DFT results

| formula | functional | remark | bond dissociation energy at 0 K [eV] |
|---|---|---|---|
| gas-phase dissociation Si(NMe2)2(OiPr) → Si(NMe2)2 + OiPr | PBE0-D3(BJ)//ωB97X-D3(BJ) | not checked against measurements | 2.96 |